Relaxed structures from a DFT study of interstitial H near the interface of GeO2 on Ge(110)

They can include metastable forms and reference structures, such as a clean host or a free molecule. Learned potentials proposed many of the starting structures, and made any amorphous part.

A periodic cell (Ge127H5O71, net moment 1 μB), relaxed in r2SCAN:
203
Lattice="11.3532 0 0 0 12.0419 0 -0.2367 0.3268 27.2834" pbc="T T T"
O 5.625 8.075 0.139
Ge 8.525 6.047 0.601
Ge 2.78 2.114 0.68
Ge 2.586 6.173 0.748
Ge 8.471 10.192 0.733
Ge 7.282 8.107 0.826
Ge 2.604 10.082 0.779
Ge 7.067 0.127 0.902
Ge 1.322 0.154 0.85
Ge 8.65 1.942 0.934
Ge 7.244 3.955 0.853
Ge 1.314 4.071 0.867
Ge 1.144 8.133 1.013
H 6.86 7.992 2.337
Ge 4.239 2.13 2.702
Ge 4.19 6.053 2.687
Ge 5.576 0.084 2.82
Ge 5.722 4.093 2.803
Ge 9.852 6.103 2.763
Ge 4.086 10.171 2.795
Ge 9.813 10.157 2.818
Ge -0.016 0.061 2.917
Ge 9.981 2.092 2.942
Ge 11.326 4.129 2.924
Ge 11.2 8.141 3.026
Ge 5.172 8.12 3.465
Ge 6.996 0.095 4.836
Ge 2.794 2.118 4.755
Ge 2.817 6.1 4.785
Ge 8.444 6.102 4.814
Ge 8.427 10.149 4.841
Ge 1.382 0.098 4.909
Ge 8.443 2.094 4.856
Ge 1.38 4.118 4.906
Ge 7.027 4.105 4.872
Ge 1.382 8.107 4.917
Ge 2.77 10.133 4.866
Ge 7.041 8.12 5.019
Ge 5.601 0.1 6.847
Ge 4.184 2.107 6.803
Ge 4.209 6.123 6.835
Ge 9.872 10.125 6.839
Ge 11.277 0.107 6.882
Ge 9.857 2.103 6.867
Ge 5.614 4.108 6.871
Ge 11.283 4.107 6.881
Ge 9.866 6.115 6.851
Ge -0.059 8.113 6.895
Ge 4.208 10.112 6.86
Ge 5.634 8.116 7.012
Ge 2.755 2.106 8.816
Ge 2.783 6.117 8.847
Ge 7.051 12.134 8.824
Ge 8.46 2.105 8.868
Ge 1.348 4.125 8.887
Ge 7.047 4.11 8.869
Ge 8.476 6.114 8.903
Ge 1.35 8.107 8.896
Ge 2.767 10.12 8.85
Ge 8.466 10.119 8.864
Ge 1.346 12.131 8.879
Ge 7.054 8.108 9.009
Ge 4.197 2.098 10.802
Ge 5.607 4.107 10.846
Ge 4.223 10.106 10.824
Ge 5.612 12.127 10.793
Ge 9.899 2.131 10.858
Ge -0.049 4.136 10.911
Ge 4.193 6.105 10.873
Ge -0.036 8.117 10.922
Ge 9.886 10.105 10.862
Ge -0.068 12.129 10.892
Ge 9.85 6.123 10.964
Ge 5.624 8.105 11.015
Ge 7.142 12.133 12.693
Ge 2.776 2.074 12.8
Ge 8.449 2.135 12.818
Ge 1.358 4.084 12.926
Ge 6.931 4.102 12.9
Ge 2.794 6.104 12.895
Ge 1.446 8.145 12.897
Ge 2.903 10.146 12.859
Ge 8.476 10.08 12.861
Ge 1.409 12.085 12.85
Ge 8.364 6.113 12.984
Ge 6.97 8.148 13.112
Ge 5.855 0.262 14.702
Ge 9.858 1.95 14.806
Ge 4.181 2.031 14.796
Ge -0.041 8.074 14.84
Ge 9.882 10.041 14.849
Ge -0.064 12.011 14.799
Ge 11.187 4.013 14.882
Ge 5.439 4.136 14.899
Ge 9.894 6.086 14.922
Ge 4.359 10.37 14.864
Ge 4.137 6.235 14.97
Ge 5.511 8.252 15.223
O 7.023 0.372 16.087
O 3.063 1.63 16.133
O 6.751 3.967 16.101
H 8.988 10.033 16.089
O 3.116 10.687 16.085
O 2.975 6.189 16.323
O 0.832 4.078 16.362
O 0.797 8.133 16.417
O 0.755 11.941 16.38
O 9.073 6.361 16.495
Ge 8.468 1.238 16.671
Ge 2.449 12.152 16.753
O 6.141 8.155 16.901
H 6.343 11.443 17.208
Ge 2.03 7.287 17.293
O 5.627 10.899 17.605
O 9.216 12.064 17.747
O 11.131 1.923 17.761
Ge 6.919 3.703 17.817
O 8.032 2.382 17.934
Ge 0.239 3.582 17.928
O 2.982 8.523 18.062
Ge 9.141 5.826 18.155
Ge 6.112 9.352 18.212
O 10.256 4.542 18.481
O 7.559 5.154 18.54
O 2.725 12.26 18.464
O 5.445 3.179 18.595
O 1.305 6.333 18.566
Ge 10.411 0.722 18.821
O 7.732 9.311 18.881
O 1.538 3.595 19.079
O 9.483 7.13 19.276
O 3.839 5.271 19.443
O 0.129 11.518 19.41
Ge 2.098 5.157 19.6
O 5.096 9.118 19.616
Ge 3.388 8.874 19.727
Ge 1.816 11.694 19.84
Ge 4.802 3.935 20.031
Ge 8.264 8.127 20.043
O 9.879 1.668 20.177
O 2.424 10.162 20.393
O 6.913 7.1 20.45
O 3.189 7.599 20.89
O 3.677 3.035 20.992
O 6.156 4.36 21.038
O 1.953 0.798 21.145
O 1.547 5.397 21.233
O 7.542 0.658 21.329
O 8.788 8.933 21.512
O 4.694 0.453 21.634
Ge 8.999 1.563 21.656
Ge 6.684 5.89 21.66
Ge 3.357 1.552 21.843
Ge 2.02 6.902 21.967
O 8.632 3.186 22.107
O 0.594 7.89 22.152
O 6.295 10.344 22.246
Ge 6.243 12.098 22.326
O 5.36 6.51 22.631
O 8.092 5.724 22.696
Ge 7.74 9.513 22.806
O 10.04 0.969 22.922
O 0.02 10.519 22.965
O 2.912 1.856 23.505
Ge 8.637 4.246 23.476
O 2.735 6.493 23.509
Ge 0.267 8.902 23.527
O 8.568 10.745 23.699
Ge 10.135 11.491 23.733
O 6.391 0.732 23.937
O 7.251 8.264 23.907
O 10.235 4.503 24.132
Ge 5.772 7.356 24.087
O 4.586 3.892 24.336
O 10.164 8.353 24.371
Ge 3.087 3.072 24.749
O 7.47 3.756 24.692
O 4.473 8.395 24.657
O 1.588 8.762 24.698
O 1.784 4.248 24.788
Ge 2.092 7.085 25.007
H 3.986 12.226 24.98
O 0.21 2.138 25.147
Ge 0.101 3.895 25.229
Ge 5.956 4.446 25.257
O 6.121 6.186 25.328
Ge 5.453 12.167 25.305
O 0.503 6.373 25.433
O 10.557 11.633 25.411
O 6.002 10.512 25.64
Ge 10.471 7.406 25.816
Ge 4.772 9.353 26.104
Ge 10.868 1.053 26.347
O 3.246 2.286 26.312
O 9.145 6.398 26.301
O 3.106 6.782 26.395
O 3.363 10.263 26.579
O 5.915 0.996 26.743
O 9.324 1.822 26.741
H 9.156 10.597 26.811
O 5.714 4.023 26.924
O 11.117 4.231 26.929
O 10.877 8.481 27.137

A periodic cell (Ge127H5O71, net moment 1 μB), relaxed in r2SCAN:
203
Lattice="11.3532 0 0 0 12.0419 0 -0.2367 0.3268 27.2834" pbc="T T T"
Ge 2.806 2.087 0.698
Ge 8.45 6.148 0.731
Ge 8.423 10.126 0.709
Ge 1.324 0.143 0.842
Ge 7.124 0.158 0.78
Ge 2.625 6.153 0.771
Ge 2.608 10.071 0.765
Ge 8.664 2.004 0.925
Ge 7.238 4.011 0.879
Ge 1.333 4.062 0.894
Ge 1.171 8.116 1.027
Ge 7.042 8.15 1.02
Ge 4.318 2.024 2.696
Ge 4.238 6.06 2.715
Ge 5.714 4.053 2.824
Ge 9.868 6.111 2.808
Ge 4.073 10.034 2.793
Ge 9.788 10.154 2.804
H 6.796 10.501 2.806
Ge 5.789 11.8 2.806
Ge -0.017 0.041 2.903
Ge 9.989 2.085 2.945
Ge -0.016 4.122 2.935
Ge 5.599 8.096 2.972
Ge 11.212 8.15 3.037
Ge 2.845 2.074 4.733
Ge 2.838 6.091 4.785
Ge 8.459 6.123 4.845
Ge 1.407 0.069 4.885
Ge 7.044 0.128 4.916
Ge 8.474 2.122 4.875
Ge 1.426 4.096 4.888
Ge 7.047 4.12 4.877
Ge 1.378 8.086 4.937
Ge 2.783 10.093 4.871
Ge 8.451 10.161 4.872
Ge 7.041 8.137 4.951
Ge 4.192 2.106 6.813
Ge 4.226 6.115 6.839
Ge 9.907 10.107 6.849
Ge -0.037 0.085 6.872
Ge 5.612 0.11 6.882
Ge 9.907 2.098 6.869
Ge -0.023 4.103 6.881
Ge 5.633 4.102 6.872
Ge 9.891 6.101 6.865
Ge -0.038 8.095 6.924
Ge 4.228 10.113 6.861
Ge 5.648 8.111 6.96
Ge 2.769 2.104 8.826
Ge 7.077 12.131 8.843
Ge 8.49 2.1 8.865
Ge 1.371 4.126 8.899
Ge 7.065 4.1 8.87
Ge 2.808 6.114 8.857
Ge 8.494 6.103 8.906
Ge 1.377 8.1 8.913
Ge 2.788 10.116 8.852
Ge 8.487 10.111 8.861
Ge 1.367 12.127 8.881
Ge 7.07 8.101 8.965
Ge 4.215 2.091 10.807
Ge 5.627 4.098 10.849
Ge 4.244 10.104 10.822
Ge 5.634 12.124 10.807
Ge 9.916 2.128 10.864
Ge -0.037 4.136 10.915
Ge 4.217 6.098 10.877
Ge -0.022 8.114 10.929
Ge 9.898 10.1 10.865
Ge -0.054 12.124 10.89
Ge 9.861 6.122 10.97
Ge 5.646 8.101 10.99
Ge 7.159 12.133 12.707
Ge 2.788 2.07 12.801
Ge 8.464 2.134 12.825
Ge 1.37 4.08 12.927
Ge 6.945 4.099 12.904
Ge 2.808 6.099 12.896
Ge 1.464 8.142 12.899
Ge 2.921 10.143 12.855
Ge 8.489 10.078 12.864
Ge 1.421 12.081 12.851
Ge 8.374 6.112 12.986
Ge 6.982 8.147 13.098
Ge 5.868 0.262 14.714
Ge 9.866 1.95 14.818
Ge 4.191 2.03 14.799
Ge -0.029 8.074 14.835
Ge -0.056 12.009 14.801
Ge 11.198 4.012 14.883
Ge 5.449 4.135 14.901
Ge 9.906 6.086 14.92
Ge 9.893 10.038 14.85
Ge 4.371 10.37 14.863
Ge 4.145 6.234 14.972
Ge 5.518 8.249 15.212
O 7.026 0.368 16.106
O 3.069 1.627 16.131
O 6.767 3.961 16.095
H 9.001 10.028 16.093
O 3.118 10.686 16.073
O 2.991 6.205 16.332
O 0.849 4.081 16.358
O 0.801 8.139 16.413
O 0.762 11.938 16.382
O 9.086 6.371 16.491
Ge 8.469 1.24 16.685
Ge 2.457 12.148 16.751
O 6.133 8.142 16.895
H 6.337 11.429 17.225
Ge 2.031 7.297 17.296
O 5.617 10.882 17.608
O 11.147 1.926 17.758
Ge 6.921 3.71 17.816
O 9.224 12.072 17.76
O 8.024 2.382 17.949
Ge 0.252 3.586 17.925
Ge 9.15 5.83 18.149
O 2.957 8.546 18.077
Ge 6.104 9.332 18.213
O 10.257 4.537 18.465
O 7.565 5.164 18.529
O 2.738 12.258 18.46
O 5.429 3.207 18.574
O 1.299 6.336 18.558
Ge 10.425 0.732 18.826
O 7.728 9.297 18.868
O 1.549 3.604 19.077
O 9.495 7.131 19.273
O 0.14 11.522 19.407
O 3.835 5.301 19.451
Ge 2.094 5.17 19.603
O 5.093 9.082 19.617
Ge 3.379 8.879 19.741
Ge 1.826 11.707 19.84
Ge 4.799 3.956 20.02
Ge 8.272 8.125 20.038
O 9.909 1.688 20.182
O 2.446 10.187 20.412
O 6.927 7.098 20.455
O 3.149 7.612 20.907
O 3.667 3.072 20.99
O 6.171 4.356 21.012
O 1.944 0.828 21.131
O 1.514 5.407 21.226
O 7.55 0.674 21.272
O 8.787 8.952 21.498
O 4.684 0.489 21.589
Ge 9.004 1.568 21.646
Ge 6.681 5.885 21.658
Ge 3.346 1.584 21.831
Ge 1.978 6.907 21.977
O 8.631 3.183 22.122
O 0.547 7.885 22.18
O 6.283 10.37 22.186
Ge 6.239 12.123 22.259
O 5.327 6.489 22.597
O 8.076 5.716 22.708
Ge 7.711 9.525 22.773
O 10.027 0.955 22.915
O -0.001 10.508 23.011
O 2.891 1.88 23.491
Ge 8.614 4.238 23.494
O 2.684 6.476 23.517
Ge 0.225 8.887 23.566
O 8.534 10.742 23.691
Ge 10.1 11.487 23.747
O 7.202 8.264 23.845
O 6.396 0.769 23.862
Ge 5.72 7.362 24.045
O 10.198 4.509 24.18
O 4.574 3.884 24.352
O 10.12 8.347 24.412
O 4.423 8.434 24.561
O 7.446 3.755 24.709
O 1.544 8.722 24.736
Ge 3.069 3.078 24.755
O 1.772 4.262 24.813
H 3.988 12.296 24.94
Ge 2.028 7.035 25.024
O 0.211 2.147 25.142
Ge 5.46 12.22 25.235
Ge 0.086 3.904 25.253
Ge 5.938 4.465 25.268
O 6.084 6.202 25.287
O 10.492 11.648 25.429
O 0.429 6.344 25.462
O 5.979 10.557 25.565
Ge 10.42 7.412 25.867
Ge 4.748 9.391 26.003
Ge 10.868 1.064 26.343
O 3.229 2.279 26.311
O 9.046 6.504 26.41
O 3.076 6.74 26.385
O 5.981 1.068 26.642
O 3.37 10.307 26.561
O 9.346 1.873 26.741
H 9.101 10.303 26.785
O 5.709 4.08 26.947
O -0.225 4.211 26.965
O 5.397 8.323 27.198
O 10.904 8.482 27.161

A periodic cell (Ge127H5O71, charge +1), relaxed in r2SCAN:
203
Lattice="11.3532 0 0 0 12.0419 0 -0.2367 0.3268 27.2834" pbc="T T T"
Ge 2.77 2.114 0.665
Ge 8.478 6.088 0.692
Ge 2.551 6.15 0.717
Ge 2.583 10.107 0.73
Ge 1.301 0.166 0.815
Ge 7.229 3.972 0.847
Ge 8.422 10.167 0.762
Ge 7.068 0.142 0.887
Ge 8.649 1.961 0.927
Ge 1.287 4.058 0.855
Ge 7.143 8.123 0.949
Ge 1.153 8.14 0.996
Ge 5.419 8.123 2.634
Ge 4.234 2.122 2.69
Ge 4.148 6.034 2.658
Ge 4.066 10.173 2.741
Ge 5.575 0.076 2.802
Ge 5.708 4.094 2.794
Ge 9.882 6.108 2.784
Ge 9.828 10.149 2.808
Ge -0.002 0.056 2.899
Ge 9.989 2.089 2.935
Ge -0.012 4.123 2.926
Ge 11.227 8.146 3.023
H 5.921 8.097 4.222
Ge 6.988 0.102 4.83
Ge 2.822 2.103 4.752
Ge 8.456 2.09 4.847
Ge 8.499 6.044 4.836
Ge 2.837 6.113 4.792
Ge 1.422 0.071 4.879
Ge 1.417 4.115 4.894
Ge 7.019 4.091 4.867
Ge 1.386 8.101 4.925
Ge 2.812 10.095 4.856
Ge 8.48 10.202 4.851
Ge 7.256 8.114 5.234
Ge 4.199 2.099 6.809
Ge 9.892 2.096 6.85
Ge 4.236 6.107 6.843
Ge -0.025 0.1 6.87
Ge 5.627 0.102 6.857
Ge -0.024 4.098 6.884
Ge 5.638 4.095 6.882
Ge 9.904 6.098 6.884
Ge -0.037 8.108 6.911
Ge 4.237 10.117 6.865
Ge 9.909 10.13 6.865
Ge 5.644 8.111 7.076
Ge 2.781 2.099 8.827
Ge 7.079 12.135 8.833
Ge 8.499 2.099 8.863
Ge 1.377 4.117 8.899
Ge 7.073 4.097 8.877
Ge 2.804 6.115 8.855
Ge 8.501 6.099 8.923
Ge 1.373 8.103 8.91
Ge 2.789 10.114 8.855
Ge 8.491 10.121 8.881
Ge 1.372 12.127 8.885
Ge 7.093 8.101 9.048
Ge 4.219 2.091 10.813
Ge 4.246 10.105 10.828
Ge 5.636 12.124 10.801
Ge 9.922 2.125 10.864
Ge -0.027 4.13 10.919
Ge 5.63 4.098 10.852
Ge 4.217 6.096 10.879
Ge -0.016 8.113 10.934
Ge 9.91 10.102 10.878
Ge -0.044 12.125 10.899
Ge 9.873 6.117 10.981
Ge 5.639 8.101 11.038
Ge 7.162 12.13 12.701
Ge 2.792 2.069 12.807
Ge 8.467 2.131 12.823
Ge 1.375 4.077 12.933
Ge 6.95 4.097 12.907
Ge 2.81 6.096 12.897
Ge 1.47 8.141 12.902
Ge 2.927 10.142 12.864
Ge 8.493 10.077 12.873
Ge 1.429 12.079 12.859
Ge 8.382 6.108 12.995
Ge 6.991 8.143 13.128
Ge 5.87 0.26 14.709
Ge 9.867 1.948 14.816
Ge 4.196 2.027 14.803
Ge -0.024 8.074 14.841
Ge -0.053 12.011 14.806
Ge 11.2 4.009 14.886
Ge 5.454 4.131 14.906
Ge 9.913 6.085 14.93
Ge 9.899 10.039 14.857
Ge 4.381 10.366 14.876
Ge 4.148 6.227 14.973
Ge 5.519 8.24 15.234
O 7.031 0.373 16.094
O 3.078 1.624 16.136
O 6.772 3.962 16.096
H 9.003 10.027 16.096
O 3.106 10.684 16.059
O 2.979 6.193 16.316
O 0.847 4.069 16.36
O 0.816 8.147 16.412
O 0.765 11.948 16.385
O 9.085 6.369 16.492
Ge 8.472 1.24 16.682
Ge 2.46 12.146 16.755
O 6.128 8.12 16.914
H 6.341 11.421 17.211
Ge 2.039 7.292 17.294
O 5.613 10.861 17.555
O 9.22 12.063 17.75
O 11.128 1.924 17.756
Ge 6.925 3.706 17.818
O 8.032 2.381 17.945
Ge 0.244 3.579 17.927
O 2.989 8.527 18.068
Ge 9.148 5.83 18.154
Ge 6.102 9.333 18.213
O 10.261 4.543 18.471
O 7.564 5.16 18.534
O 2.744 12.244 18.463
O 5.435 3.193 18.573
O 1.303 6.333 18.554
Ge 10.418 0.72 18.822
O 7.727 9.312 18.867
O 1.545 3.592 19.074
O 9.487 7.135 19.274
O 3.835 5.286 19.441
O 0.137 11.514 19.398
Ge 2.094 5.159 19.593
O 5.093 9.122 19.624
Ge 3.383 8.879 19.737
Ge 1.82 11.696 19.838
Ge 4.796 3.943 20.015
Ge 8.264 8.133 20.033
O 9.896 1.666 20.181
O 6.909 7.111 20.439
O 2.425 10.168 20.405
O 3.168 7.605 20.9
O 3.668 3.057 20.987
O 6.162 4.356 21.011
O 1.94 0.813 21.133
O 1.52 5.4 21.218
O 7.532 0.684 21.307
O 8.777 8.949 21.501
O 4.676 0.479 21.643
Ge 8.996 1.571 21.648
Ge 6.671 5.892 21.636
Ge 3.336 1.577 21.835
Ge 1.986 6.903 21.957
O 8.646 3.199 22.099
O 0.557 7.885 22.157
O 6.276 10.373 22.225
Ge 6.236 12.126 22.307
O 5.329 6.491 22.598
O 8.068 5.734 22.688
Ge 7.711 9.525 22.781
O 10.013 0.968 22.929
O 0 10.517 22.981
O 2.866 1.887 23.492
Ge 8.611 4.257 23.465
O 2.682 6.47 23.504
Ge 0.233 8.896 23.532
O 8.54 10.738 23.7
Ge 10.102 11.486 23.731
O 6.404 0.764 23.918
O 7.208 8.27 23.869
Ge 5.732 7.36 24.041
O 10.192 4.538 24.16
O 4.559 3.9 24.334
O 10.128 8.355 24.383
O 4.426 8.418 24.577
Ge 3.058 3.09 24.742
O 7.443 3.768 24.682
O 1.544 8.735 24.714
O 1.754 4.266 24.828
Ge 2.034 7.05 25.001
H 3.989 12.282 24.961
O 0.178 2.151 25.129
Ge 0.062 3.907 25.233
Ge 5.933 4.468 25.24
O 6.078 6.206 25.3
Ge 5.458 12.206 25.279
O 10.51 11.631 25.417
O 0.443 6.367 25.482
O 5.985 10.54 25.602
Ge 10.426 7.435 25.843
Ge 4.741 9.383 26.007
Ge 10.839 1.06 26.322
O 3.235 2.296 26.303
O 9.059 6.505 26.377
O 3.074 6.751 26.373
O 3.353 10.296 26.542
O 5.92 1.012 26.734
O 9.296 1.822 26.73
H 9.075 10.456 26.813
O 5.707 4.056 26.918
O 11.072 4.21 26.943
O 10.868 8.513 27.152
O 5.374 8.353 27.263

A periodic cell (Ge127H5O71, charge +1), relaxed in r2SCAN:
203
Lattice="11.3532 0 0 0 12.0419 0 -0.2367 0.3268 27.2834" pbc="T T T"
Ge 8.339 10.121 0.582
Ge 2.804 2.137 0.656
Ge 8.453 6.125 0.691
Ge 2.634 6.157 0.731
Ge 1.372 0.17 0.792
Ge 7.232 3.989 0.842
Ge 2.646 10.086 0.773
Ge 7.073 0.145 0.871
Ge 8.647 1.97 0.903
Ge 1.316 4.078 0.866
Ge 1.208 8.12 0.997
Ge 7.042 8.106 0.999
Ge 10.04 10.135 2.412
Ge 4.253 2.125 2.688
Ge 4.231 6.103 2.696
Ge 5.579 0.063 2.801
Ge 5.716 4.103 2.8
Ge 9.844 6.1 2.785
Ge 4.149 10.104 2.788
Ge 0.045 0.108 2.852
Ge 9.972 2.095 2.917
Ge -0.022 4.129 2.918
Ge 5.617 8.125 2.96
Ge 11.256 8.092 3.011
H 8.96 10.248 3.668
Ge 2.811 2.107 4.74
Ge 2.83 6.105 4.776
Ge 8.468 6.088 4.848
Ge 2.811 10.107 4.849
Ge 1.415 0.067 4.871
Ge 6.942 0.154 4.852
Ge 8.466 2.097 4.857
Ge 1.402 4.117 4.885
Ge 7.032 4.099 4.863
Ge 1.392 8.11 4.934
Ge 6.974 8.037 4.98
Ge 8.212 10.135 5.164
Ge 4.168 2.117 6.812
Ge 4.192 6.097 6.845
Ge -0.037 0.11 6.859
Ge 5.579 0.113 6.879
Ge 9.885 2.103 6.859
Ge -0.038 4.107 6.878
Ge 5.624 4.1 6.868
Ge 9.878 6.097 6.875
Ge -0.043 8.087 6.912
Ge 4.204 10.112 6.87
Ge 9.926 10.121 6.907
Ge 5.599 8.095 7
Ge 2.754 2.105 8.83
Ge 7.058 12.14 8.834
Ge 8.479 2.103 8.864
Ge 1.348 4.118 8.902
Ge 7.051 4.1 8.869
Ge 2.781 6.106 8.861
Ge 8.479 6.103 8.913
Ge 1.358 8.1 8.915
Ge 2.768 10.114 8.86
Ge 8.458 10.116 8.894
Ge 1.353 12.126 8.881
Ge 7.053 8.095 8.982
Ge 4.2 2.093 10.81
Ge 5.612 4.098 10.848
Ge 4.229 10.104 10.826
Ge 5.616 12.125 10.803
Ge 9.9 2.126 10.866
Ge -0.055 4.133 10.918
Ge 4.199 6.096 10.876
Ge -0.037 8.111 10.934
Ge 9.888 10.1 10.885
Ge -0.067 12.126 10.893
Ge 9.846 6.12 10.976
Ge 5.625 8.1 11.001
Ge 7.141 12.133 12.704
Ge 2.773 2.07 12.803
Ge 8.447 2.133 12.825
Ge 1.356 4.08 12.926
Ge 6.931 4.098 12.904
Ge 2.792 6.098 12.894
Ge 1.453 8.143 12.9
Ge 2.913 10.143 12.864
Ge 8.469 10.078 12.876
Ge 1.411 12.077 12.852
Ge 8.36 6.111 12.991
Ge 6.966 8.144 13.106
Ge 5.852 0.264 14.713
Ge 4.176 2.03 14.801
Ge 9.853 1.95 14.814
Ge -0.041 8.076 14.838
Ge -0.071 12.011 14.8
Ge 11.184 4.011 14.881
Ge 5.436 4.134 14.903
Ge 9.897 6.087 14.922
Ge 9.879 10.039 14.857
Ge 4.366 10.369 14.878
Ge 4.129 6.228 14.969
Ge 5.5 8.24 15.221
O 7.015 0.381 16.097
O 3.05 1.629 16.127
O 6.757 3.968 16.09
H 8.986 10.028 16.098
O 3.089 10.688 16.059
O 2.963 6.198 16.314
O 0.835 4.076 16.352
O 0.796 8.147 16.41
O 0.744 11.943 16.381
O 9.074 6.371 16.487
Ge 8.46 1.244 16.682
Ge 2.439 12.15 16.75
O 6.119 8.113 16.898
H 6.328 11.418 17.207
Ge 2.024 7.298 17.291
O 5.601 10.849 17.539
O 11.126 1.927 17.752
Ge 6.916 3.715 17.813
O 9.211 12.07 17.751
O 8.023 2.39 17.941
Ge 0.238 3.584 17.921
Ge 9.143 5.835 18.149
O 2.973 8.535 18.062
Ge 6.095 9.323 18.2
O 10.252 4.544 18.465
O 7.558 5.168 18.529
O 2.729 12.256 18.457
O 5.427 3.204 18.57
O 1.292 6.338 18.553
Ge 10.412 0.728 18.82
O 7.721 9.309 18.85
O 1.541 3.599 19.066
O 9.489 7.142 19.264
O 3.829 5.297 19.437
O 0.13 11.523 19.404
Ge 2.088 5.165 19.59
O 5.089 9.111 19.613
Ge 3.377 8.882 19.73
Ge 1.816 11.705 19.838
Ge 4.793 3.955 20.012
Ge 8.267 8.141 20.023
O 9.89 1.68 20.175
O 6.918 7.115 20.435
O 2.428 10.178 20.4
O 3.157 7.611 20.893
O 3.663 3.069 20.981
O 6.163 4.364 21.007
O 1.944 0.82 21.134
O 1.513 5.405 21.214
O 7.538 0.7 21.325
O 8.782 8.97 21.483
O 4.685 0.498 21.641
Ge 6.677 5.898 21.633
Ge 9.007 1.583 21.651
Ge 3.339 1.588 21.832
Ge 1.981 6.907 21.955
O 8.66 3.21 22.106
O 0.552 7.886 22.165
O 6.281 10.388 22.226
Ge 6.238 12.14 22.319
O 5.336 6.507 22.59
O 8.072 5.74 22.689
Ge 7.722 9.541 22.77
O 10.039 0.977 22.92
O 0.021 10.524 22.981
O 2.875 1.903 23.489
Ge 8.619 4.267 23.472
O 2.686 6.474 23.497
Ge 0.247 8.904 23.541
O 8.556 10.753 23.687
Ge 10.122 11.496 23.725
O 6.391 0.765 23.937
O 7.224 8.283 23.856
Ge 5.746 7.375 24.031
O 10.196 4.55 24.173
O 4.57 3.926 24.318
O 10.141 8.382 24.401
O 4.44 8.436 24.555
Ge 3.071 3.115 24.73
O 7.452 3.774 24.687
O 1.563 8.732 24.716
O 1.764 4.289 24.821
Ge 2.041 7.043 24.999
H 3.971 12.257 24.955
O 0.201 2.17 25.131
Ge 0.075 3.926 25.24
Ge 5.94 4.484 25.236
O 6.102 6.22 25.285
Ge 5.437 12.202 25.29
O 10.529 11.64 25.411
O 0.444 6.377 25.485
O 5.987 10.544 25.632
Ge 10.44 7.457 25.858
Ge 4.744 9.369 26.009
Ge 10.876 1.064 26.317
O 3.26 2.326 26.291
O 9.065 6.542 26.393
O 3.097 6.735 26.356
O 3.356 10.284 26.546
H 8.893 10.383 26.569
O 5.874 1.016 26.749
O 9.333 1.821 26.735
O 5.707 4.075 26.913
O 11.102 4.228 26.952
O 5.351 8.31 27.239
O 10.912 8.534 27.161
